LAK on r²SCAN geometries gives an O atom (bonded to 1 In and 2 Ga; 2.46 Å from the defect) at an O vacancy holding one H (charge +1; as H on metal; the missing O was bonded to 3 In and 1 Ga; nearest metals In at 2.2 Å, Ga at 2.3 Å, In at 2.3 Å, In at 2.7 Å and Ga at 3.6 Å) in a-InGaZnO4 (remark: such values missed their lab check; a learned potential made the glass) a quadrupole coupling C_Q of ¹⁷O of 4.17 MHz.
r²SCAN+rVV10//rev-vdW-DF2 gives SiHF2_ad → SiF2_ad + H_ad on δ-Ni2Si (100) (Ni-terminated, axes b < a < c) (remark: not checked against measurements) a reaction energy (each species adsorbed separately) of 0.37 eV.
transition-state theory on ωB97M-V//r²SCAN+rVV10 gives the reaction [CHO2]* + Ru(tmm)(CO)3 → [CHO2]Ru(tmm)(CO)2* + CO (Ru(tmm)(CO)3 = tricarbonyl(trimethylenemethane)ruthenium) at a full inhibitor layer of HCOOH (bound by HCOOH + OH* → CHO2* + H2O; 4.1 per nm²), less one molecule per cell, on amorphous SiO2 with 4.1 OH/nm² (1.45 nm² cell, gas at 10 Pa) (remark: not checked against measurements; an unconfirmed saddle; one patch of a glass that a learned potential made; the slab has a lower form; with estimated vibrations) a Arrhenius activation energy of the reaction from the adsorbed state (250 °C) of 1.59 eV, a log10 of the rate constant of the reaction from the adsorbed state in s⁻¹ (250 °C) of -3.4, a log10 of the reverse rate constant in s⁻¹ (250 °C) of 6.8 and a log10 of the reaction probability per collision (250 °C) of -16.0.
BEEF-vdW on rev-vdW-DF2 geometries gives an ordered monolayer of the thiol C12H10S (R-SH → RS* + H*, R = biphenyl-4-yl, H* on a surface anion) on bare monoclinic HfO2(001) substrate (3.79 molecules per nm², 2 per cell) (remark: not checked against measurements) a reaction energy per molecule (from the uncoated surface and the gas, negative if favourable) of -1.24 eV.
RPBE//rev-vdW-DF2 predicts that the reaction Al(CH3)3* → Al(CH3)2* + CH3* on Al/Ni-terminated NiAl(110) precovered with 1.8 (Cp) per nm² (1.64 nm² cell) (remark: the clean surface's cell may differ in width) has an energy of the transition state less that on the clean surface, both relative to the gas of 0.23 eV.
r²SCAN+rVV10 predicts that the reaction In* + 3 F* + 2 HI(g) → In vacancy + InFI2(g) + 2 HF(g) at a top In atom (originally bonded to 3 O and 3 F) on fluorinated bixbyite In2O3(111) with 3.4 F/nm² (1.78 nm² cell) (remark: this method missed its lab check on which materials etch) has an overall reaction energy per atom removed of 4.64 eV.
harmonic transition-state theory on optB88-vdW//rev-vdW-DF2 gives IrF6(a) → IrF5(a) + F(a) on the Ir(111) surface with a preadsorbed silicon density of 7.8 atoms/nm² (1.03 nm² cell) (remark: the same calculation in rev-vdW-DF2 missed its lab check on clean surfaces' barriers; the surface itself rearranges; may be too fast, as any rise to the separated fragments isn't counted; further bonds break past the saddle) a log10 of the reaction probability per collision from the gas (300 °C) of 0.0.
r²SCAN+rVV10 gives a surface Si atom (bonded to 3 Si, and to C of the adsorbate; 0.2 Å below the adsorbate-free surface's top heavy atom) beside reacted ZnMe2 (split into CH3Zn (on Si) and CH3 (on Si)) on bare Si(100) in the p(2×2) buckled-dimer reconstruction (coverage 0.85 per nm²) (remark: other products may be lower) a shortest bond length Si-Si of 2.37 Å, a longest bond length Si-Si of 2.41 Å and a bond length Si-C (to the adsorbate) of 1.89 Å.
r²SCAN+rVV10 gives octafluorocyclobutane adsorbed on 4H-SiC(0001), with one OH on each top Si atom (coverage 1.02 per nm², intact) (remark: an idealized termination) a net Bader charge on the adsorbate of -0.01 e and a vacuum level shift on adsorption of -0.04 eV.
RPBE on rescaled rev-vdW-DF2 geometries predicts that a single Pt dopant replacing a host atom 2.1 Å under the Mo(110) surface (remark: the same calculation in rev-vdW-DF2 missed its lab check on pure metals) has a substitution energy (Pt taken from solid Pt, Mo returned to solid Mo) of 0.39 eV and a segregation energy (from the like site 4.4 Å deep, negative if this site is favored) of 0.04 eV.
a mean-field microkinetic model on optB88-vdW//rev-vdW-DF2 (worse than guessing on published processes) gives thermal ALD of rhodium on Rh(211) with RhCp(C2H4)2 as the precursor, O3 as the first co-reactant and H2 as the second (doses: 10 Pa for 2 s then 100 Pa for 10 s then 100 Pa for 10 s, with 5 s purges) (remark: this model missed its lab check; every site acts as a step edge in the model; the precursor already loosens a ligand as it lands; the model has no sink for the precursor's carbon, so any that stays limits growth; saturation is unsure, as dense layers rebuild the surface; self-limited growth) a net Rh growth per cycle (200 °C) of 2.8 atoms/nm², a net Rh growth per cycle (300 °C) of 2.4 atoms/nm² and a net Rh growth per cycle (400 °C) of 2.3 atoms/nm².
HISS gives a carbon interstitial defect (C_i) in corundum (Al2O3) (net spin 0 μB at charge +4 and 1 μB at charge +3, in a metastable form at charge +3) (remark: the same atoms are lower as another defect; an unsure charge correction; from an extrapolated curve; such values missed their lab check) a relaxation energy (charge +3, from the geometry of charge +4) of 2.06 eV and a Huang Rhys factor (charge +3, from the geometry of charge +4) of 41.
DFT-PBEsol predicts that O at the coincidence interface of Rh(111) with O-terminated α-quartz SiO2(0001) (one solute atom per 0.81 nm², matched at 13:4 surface cells, rotated by 13.9°, SiO2 strained by -1.5% and -1.5%) (remark: the same calculation in r2SCAN missed its lab check; an idealized interface, with no sites tried inside the SiO2; the fracture surfaces are metastable; the bare oxygen-rich face may have a lower form) has a Rice-Wang change in the work of separation per solute atom (negative if embrittling) (solute on the Rh fracture surface) of -1.24 eV.
optB88-vdW//rev-vdW-DF2 gives the bond-breaking step that turns adsorbed SiH3I into adsorbed SiH2I plus hydrogen adatom on Ni/Si-terminated NiSi(111) (remark: not checked against measurements) a reaction energy (each species adsorbed separately) of -1.25 eV.
LAK on r²SCAN geometries gives a Zn atom (bonded to 4 O; to 5 O without the defect; 2.42 Å from the defect) at an O vacancy (charge +2; the missing O was bonded to 1 In and 3 Zn; nearest metals Zn at 1.8 Å, Zn at 2.4 Å, Zn at 2.5 Å, Zn at 2.9 Å and In at 3.2 Å) in amorphous indium gallium zinc oxide with an atomic ratio of In:Ga:Zn = 5:1:6 (remark: such values missed their lab check; a learned potential made the glass) a quadrupole coupling C_Q of ⁶⁷Zn of 15.6 MHz.
scalar-relativistic r²SCAN predicts that an isolated pair of neutral Br and Nb atoms (lowest electronic state found, spin-unrestricted) (remark: spin-contaminated, so the true ground state's may differ) has a net number of unpaired spins (0.3 Å apart) of 0.00, a net number of unpaired spins (1.3 Å apart) of 0.00, a net number of unpaired spins (1.4 Å apart) of 0.00, a net number of unpaired spins (1.5 Å apart) of 0.00 and a net number of unpaired spins (1.6 Å apart) of 0.00.
PBE0-D3(BJ)/SMD//B3LYP-D4 predicts that the aqueous cleavage of the Si-N bond of Si(NH2)2(OH)-N(SiH3)2 (a cluster model of silicon nitride) by OH⁻ (3 further explicit waters, etchant at 1 mol/L, associative path) (remark: this method missed its lab check; ωB97M-V's Si-N barriers are far below those from measured etch rates) has a Gibbs energy barrier at 25 °C (largest rise from the reactants or any minimum reached first) of 64.7 kJ/mol and a log10 of the Eyring rate per bond in s⁻¹ (25 °C, 1 mol/L of etchant) of 1.5.
DFT-PBEsol gives Li5In4 in P-3m1 (r2SCAN structure) a product ρλ of resistivity and mean free path (constant mean free path, along a) of 23.4 ×10⁻¹⁶ Ω m², a product ρλ of resistivity and mean free path (constant mean free path, along c) of 24.1 ×10⁻¹⁶ Ω m² and a product ρλ of resistivity and mean free path (constant mean free path, from the conductivity's mean over directions) of 23.6 ×10⁻¹⁶ Ω m².
PBE0-D3(BJ)/SMD//B3LYP-D4 with no outer waters gives the aqueous conversion of [Hf(SO4)2(H2O)4] (dodecahedral, singlet, ligand bound by 4 sulfuryl O) to [Hf(SO4)2(H2O)5] (square antiprismatic, singlet, ligand bound by 3 sulfuryl O) (balanced by liquid water; ligand, in any protonation state: sulfate) (remark: not checked against measurements) a standard Gibbs energy change at 25 °C of 12.3 kJ/mol.
r²SCAN-D4/SMD//B3LYP-D4 with 12 explicit outer waters predicts that the protolytic equilibrium [Zr(OH)4(H2O)2] ⇌ [Zr(OH)5(H2O)]⁻ + H⁺ in aqueous medium (remark: the same calculation in ωB97M-V/SMD missed its lab check; the method's mean absolute error on like measurements is 2.6 log units) has a pKa at 25 °C of 6.1.
RPBE//rev-vdW-DF2 predicts that the SiBr2N(CH3)2 adsorbate on the Si termination of hexagonal MoSi2(10-11) (remark: the same calculation in rev-vdW-DF2 missed its lab check) has a formation energy (against CH4(g), NH3(g), SiH4(g), HBr(g) and H2(g)) of 0.61 eV.
LAK on r²SCAN geometries predicts that a Ga atom (neighbours O at 1.82, 1.85, 1.94 and 1.94 Å; nearest metal Zn at 2.94 Å; 7.2 Å from the defect) at an O vacancy (charge +1; the missing O was bonded to 2 Ga and 1 Zn; nearest metals Zn at 2.0 Å, Ga at 2.3 Å, Ga at 2.4 Å, Ga at 3.0 Å and In at 3.4 Å) in amorphous indium gallium zinc oxide with an atomic ratio of In:Ga:Zn = 1:3:2 (remark: a learned potential made the glass; this form is never the stable one in HSE06) has a net s spin on the atom (in its PAW sphere) of 0.002 electrons, a net p spin on the atom (in its PAW sphere) of 0.002 electrons and a net d spin on the atom (in its PAW sphere) of 0.001 electrons.
DFT (LDA) gives w-GaN with 6.25% Si and 2.08% compensating vacancies on the cation sublattice (stress-free, one quasi-random Ga44Si3N48 cell, lowest unconstrained path found for polarization reversal in 48 formula units) (remark: not checked against measurements) a switching barrier of 98.6 meV per formula unit.
LAK on r²SCAN geometries predicts that an In atom (bonded to 5 O; 2.92 Å from the defect) at an O vacancy holding two H (charge +2; as one H on metal and a hydroxyl; the missing O was bonded to 3 In and 1 Ga; nearest metals In at 2.2 Å, In at 2.2 Å, In at 2.3 Å, Ga at 2.4 Å and In at 3.1 Å) in amorphous indium gallium zinc oxide with an atomic ratio of In:Ga:Zn = 4:1:1 (remark: such values missed their lab check, which had only other elements; a learned potential made the glass) has a quadrupole coupling C_Q of ¹¹⁵In of -140 MHz.